Calculated properties

compound & space group & system & theory & remark & result \\
\hline
rhombohedral Ga$_4$AlN$_2$P$_3$ & R3m & (11$\bar{2}$0) surface plane, 3.6 Å thin film & r2SCAN meta-GGA & - & mean NN distance 2.012 Å; geometric slab thickness excluding atomic radii 2.631 Å; minimum nearest-neighbour distance 1.805 Å \\
orthorhombic Fe$_2$Ir & Cmcm & (001) surface plane, 8.0 Å thin film & DFT (PBEsol) & not the ground state; doubtful & mean NN distance 2.506 Å; geometric slab thickness excluding atomic radii 6.114 Å; minimum nearest-neighbour distance 2.497 Å \\
monoclinic ZrMoSe$_4$ & Cm & two-dimensional structure, 2-layer-thick film & r2SCAN+D3(BJ) & - & mean NN distance 2.586 Å; vertical height h between the lowest and highest atoms 9.882 Å; average spacing between adjacent layers 6.440 Å \\
monoclinic TiMoReS$_6$ & Cm & two-dimensional structure, 2-layer-thick film & r2SCAN+D3(BJ) & - & mean NN distance 2.386 Å; vertical height h between the lowest and highest atoms 9.127 Å; average spacing between adjacent layers 6.061 Å \\
monoclinic NaErCl$_4$ & P2/c & (001) surface plane, 6.8 Å thin film & DFT (PBEsol) & - & mean NN distance 2.548 Å; geometric slab thickness excluding atomic radii 5.782 Å; minimum nearest-neighbour distance 2.481 Å \\
orthorhombic CaIrGa$_4$ & Pmma & (001) surface plane, 13.8 Å thin film & r2SCAN meta-GGA & - & mean NN distance 2.611 Å; geometric slab thickness excluding atomic radii 12.13 Å; minimum nearest-neighbour distance 2.392 Å \\
Ga2AlSb3 & Cmc21 & (100) surface, 19.4 Å film & HSE06 hybrid DFT & - & mean NN distance 2.645 Å; geometric slab thickness excluding atomic radii 17.80 Å; minimum nearest-neighbour distance 2.610 Å \\
orthorhombic Cd$_2$OSe & Pnma & (100) surface plane, 12.0 Å thin film & r2SCAN meta-GGA & - & mean NN distance 2.263 Å; geometric slab thickness excluding atomic radii 9.299 Å; minimum nearest-neighbour distance 2.077 Å \\
tetragonal Ti$_2$CrAg & P4/mmm & (110) surface plane, 8.5 Å thin film & r2SCAN meta-GGA & - & mean NN distance 2.551 Å; geometric slab thickness excluding atomic radii 6.437 Å; minimum nearest-neighbour distance 2.388 Å \\
IrPdSi2 & Pmc21 & (010) surface, 12.1 Å film & r2SCAN meta-GGA & - & mean NN distance 2.402 Å; geometric slab thickness excluding atomic radii 11.06 Å; minimum nearest-neighbour distance 2.373 Å \\
rhombohedral PtAu$_3$ & R$\bar{3}$m & (11$\bar{2}$0) surface plane, 7.1 Å thin film & r2SCAN meta-GGA & - & mean NN distance 2.749 Å; geometric slab thickness excluding atomic radii 5.724 Å; minimum nearest-neighbour distance 2.583 Å \\
orthorhombic GeSeTe & Pmm2 & two-dimensional structure, 3-layer-thick film & r2SCAN+D3(BJ) & - & mean NN distance 2.469 Å; vertical height h between the lowest and highest atoms 14.98 Å; average spacing between adjacent layers 5.881 Å \\
hexagonal SrPtIn & P$\bar{6}$2m & (10$\bar{1}$0) surface plane, 19.7 Å thin film & r2SCAN meta-GGA & - & mean NN distance 2.934 Å; geometric slab thickness excluding atomic radii 18.57 Å; minimum nearest-neighbour distance 2.734 Å \\
tetragonal BaLaNiRuO$_6$ & I$\bar{4}$ & (100) surface plane, 5.5 Å thin film & HSE06 hybrid DFT & - & mean NN distance 1.988 Å; geometric slab thickness excluding atomic radii 4.864 Å; minimum nearest-neighbour distance 1.845 Å \\
AgCuNiSn & Ama2 & (010) surface, 13.4 Å film & r2SCAN meta-GGA & - & mean NN distance 2.572 Å; geometric slab thickness excluding atomic radii 12.01 Å; minimum nearest-neighbour distance 2.520 Å \\
tetragonal MgIrZn$_2$ & I$\bar{4}$m2 & (100) surface plane, 7.5 Å thin film & r2SCAN meta-GGA & - & mean NN distance 2.589 Å; geometric slab thickness excluding atomic radii 6.150 Å; minimum nearest-neighbour distance 2.531 Å \\